DFT results

We ran r2SCAN on an O atom (bonded to 1 Ga and 2 Zn; 3.63 Å from the defect) at an O vacancy holding two H (charge 0; as two H on metals; the missing O was bonded to 1 In, 1 Ga and 1 Zn; nearest metals Zn at 2.1 Å, Ga at 2.2 Å, In at 2.6 Å, Ga at 2.8 Å and Zn at 3.1 Å) in amorphous mixed oxide of indium, gallium and zinc in the atomic proportions 1:4:1 (remark: not checked against measurements; a learned potential made the glass; with the core hole its sign may differ) and found that its O 1s XPS binding energy shift (initial-state approximation) referenced to the mean of all O sites in the defect-free film is -0.39 eV and its ΔE_B(O 1s, initial state) with respect to the same site in the defect-free cell is -0.01 eV. We ran r2SCAN on an O atom (bonded to 2 In and 1 Ga; 2.88 Å from the defect) at an O vacancy holding two H (charge 0; as two H on metals; the missing O was bonded to 3 Ga; nearest metals Ga at 1.6 Å, Ga at 2.1 Å, Ga at 2.4 Å, In at 3.3 Å and Ga at 3.4 Å) in amorphous oxide of In and Ga in the atomic ratio 1:1 (remark: not checked against measurements; a learned potential made the glass; includes a lasting rearrangement of the glass; with the core hole its sign may differ) and found that its O 1s XPS binding energy shift (initial-state approximation) referenced to the mean of all O sites in the defect-free film is -0.29 eV and its ΔE_B(O 1s, initial state) with respect to the same site in the defect-free cell is -0.22 eV. When an O atom (bonded to 2 In and 2 Zn; 1.89 Å from the defect) at an O vacancy (charge +2; the missing O was bonded to 1 In, 1 Ga and 2 Zn; nearest metals Zn at 1.9 Å, Ga at 2.0 Å, Zn at 2.4 Å, In at 2.5 Å and Ga at 3.2 Å) in non-crystalline InGaZnO4 is calculated with r2SCAN (remark: not checked against measurements; a learned potential made the glass; without the cell's charged background, about 0.2 eV higher per unit of positive charge; with the core hole its sign may differ), the O 1s XPS binding energy shift (initial-state approximation) referenced to the mean of all O sites in the defect-free film is 0.29 eV and the ΔE_B(O 1s, initial state) with respect to the same site in the defect-free cell is 0.53 eV. When an O atom (bonded to 2 In and 1 Ga; 3.15 Å from the defect) at an O vacancy holding two H (charge +2; as one H on metal and a hydroxyl; the missing O was bonded to 1 In and 2 Ga; nearest metals Ga at 1.8 Å, Ga at 2.0 Å, In at 2.6 Å, In at 3.3 Å and In at 3.3 Å) in amorphous oxide of In and Ga in the atomic ratio 2:1 is calculated with r2SCAN (remark: not checked against measurements; a learned potential made the glass; includes a lasting rearrangement of the glass; without the cell's charged background, about 0.2 eV higher per unit of positive charge; with the core hole its sign may differ), the O 1s XPS binding energy shift (initial-state approximation) referenced to the mean of all O sites in the defect-free film is 0.35 eV and the ΔE_B(O 1s, initial state) with respect to the same site in the defect-free cell is 0.15 eV. We ran r2SCAN on an O atom (bonded to 4 Zn; to 1 In and 3 Zn without the defect; 2.70 Å from the defect) at interstitial H (charge -1; as a hydroxyl; nearest metals Zn at 2.4 Å, Zn at 2.6 Å, In at 2.7 Å, In at 2.8 Å and In at 2.8 Å) in amorphous In-Zn oxide (In:Zn = 2:1) (remark: not checked against measurements; a learned potential made the glass; it may ionize in a larger cell; metals trap two of the electrons, and in HSE06 such forms are almost never as stable as charge +1; without the cell's charged background, about 0.2 eV higher per unit of positive charge; with the core hole its sign may differ) and found that its O 1s XPS binding energy shift (initial-state approximation) referenced to the mean of all O sites in the defect-free film is -0.11 eV and its ΔE_B(O 1s, initial state) with respect to the same site in the defect-free cell is -0.62 eV. When an O atom (bonded to 4 In; 2.55 Å from the defect) at interstitial H (charge -1; as H on metal; nearest metals In at 1.8 Å, In at 2.1 Å, In at 2.8 Å, In at 3.1 Å and In at 3.2 Å) in amorphous In-Zn oxide (In:Zn = 5:1) is calculated with r2SCAN (remark: not checked against measurements; a learned potential made the glass; usually not the lowest form at this charge; without the cell's charged background, about 0.2 eV higher per unit of positive charge; with the core hole its sign may differ), the O 1s XPS binding energy shift (initial-state approximation) referenced to the mean of all O sites in the defect-free film is 0.12 eV and the ΔE_B(O 1s, initial state) with respect to the same site in the defect-free cell is -0.36 eV. When an O atom (bonded to 3 In and 1 Zn; 3.37 Å from the defect) at an O vacancy (charge +2; the missing O was bonded to 2 In and 1 Zn; nearest metals In at 2.3 Å, In at 2.5 Å, Zn at 2.8 Å, Ga at 2.9 Å and Ga at 3.0 Å) in amorphous mixed oxide of indium, gallium and zinc in the atomic proportions 2:1:3 is calculated with r2SCAN (remark: not checked against measurements; a learned potential made the glass; without the cell's charged background, about 0.2 eV higher per unit of positive charge; with the core hole its sign may differ), the O 1s XPS binding energy shift (initial-state approximation) referenced to the mean of all O sites in the defect-free film is 0.01 eV and the ΔE_B(O 1s, initial state) with respect to the same site in the defect-free cell is 0.05 eV. We ran r2SCAN on an O atom (bonded to 2 Ga and 1 Zn; 3.27 Å from the defect) at an O vacancy (charge +2; the missing O was bonded to 3 Ga; nearest metals Ga at 2.6 Å, Ga at 2.7 Å, Ga at 2.8 Å, Ga at 3.0 Å and Ga at 3.4 Å) in amorphous oxide of Ga and Zn in the atomic ratio 5:1 (remark: not checked against measurements; a learned potential made the glass; without the cell's charged background, about 0.2 eV higher per unit of positive charge; with the core hole its sign may differ) and found that its O 1s XPS binding energy shift (initial-state approximation) referenced to the mean of all O sites in the defect-free film is 0.13 eV and its ΔE_B(O 1s, initial state) with respect to the same site in the defect-free cell is -0.11 eV. When an O atom (bonded to 1 Ga and 3 Zn; 2.86 Å from the defect) at an O vacancy (charge 0; the missing O was bonded to 4 Zn; nearest metals Zn at 1.5 Å, Zn at 1.6 Å, Zn at 1.9 Å, Zn at 2.2 Å and Zn at 3.1 Å) in amorphous oxide of Ga and Zn in the atomic ratio 1:2 is calculated with r2SCAN (remark: not checked against measurements; a learned potential made the glass; with the core hole its sign may differ), the O 1s XPS binding energy shift (initial-state approximation) referenced to the mean of all O sites in the defect-free film is 0.15 eV and the ΔE_B(O 1s, initial state) with respect to the same site in the defect-free cell is 0.11 eV. We ran r2SCAN on an O atom (bonded to 1 Ga and 2 Zn; 1.68 Å from the defect) at interstitial H (charge +1; as a hydroxyl; nearest metals Zn at 2.3 Å, Zn at 2.3 Å, Zn at 2.4 Å, Zn at 2.6 Å and Zn at 2.9 Å) in amorphous Ga-Zn oxide (Ga:Zn = 1:5) (remark: not checked against measurements; a learned potential made the glass; without the cell's charged background, about 0.2 eV higher per unit of positive charge; with the core hole its sign may differ) and found that its O 1s XPS binding energy shift (initial-state approximation) referenced to the mean of all O sites in the defect-free film is 0.09 eV and its ΔE_B(O 1s, initial state) with respect to the same site in the defect-free cell is 0.72 eV. When an O atom (bonded to 2 In and 1 Ga; 3.20 Å from the defect) at an O vacancy (charge +2; the missing O was bonded to 1 In and 2 Ga; nearest metals Ga at 2.1 Å, Ga at 2.2 Å, In at 2.9 Å, In at 3.3 Å and Ga at 3.4 Å) in amorphous oxide of In and Ga in the atomic ratio 1:2 is calculated with r2SCAN (remark: not checked against measurements; a learned potential made the glass; without the cell's charged background, about 0.2 eV higher per unit of positive charge; with the core hole its sign may differ), the O 1s XPS binding energy shift (initial-state approximation) referenced to the mean of all O sites in the defect-free film is 0.20 eV and the ΔE_B(O 1s, initial state) with respect to the same site in the defect-free cell is 0.56 eV. When an O atom (bonded to 2 Ga and 2 Zn; to 2 Ga and 1 Zn without the defect; 2.84 Å from the defect) at interstitial H (charge -1; as a hydroxyl; nearest metals Zn at 2.5 Å, Ga at 2.6 Å, Ga at 2.6 Å, Zn at 2.7 Å and Zn at 2.9 Å) in amorphous oxide of Ga and Zn in the atomic ratio 1:1 is calculated with r2SCAN (remark: not checked against measurements; a learned potential made the glass; metals trap two of the electrons; without the cell's charged background, about 0.2 eV higher per unit of positive charge; with the core hole its sign may differ), the O 1s XPS binding energy shift (initial-state approximation) referenced to the mean of all O sites in the defect-free film is -0.31 eV and the ΔE_B(O 1s, initial state) with respect to the same site in the defect-free cell is -0.23 eV.